Calculated properties

r2SCAN run on Ba3SnH2 in #63 finished: net magnetic moment = 0.00 μB/atom
r2SCAN+rVV10 run on ordered Sr0.2Ca0.8 in #194 finished: formation energy = 0.02 eV/atom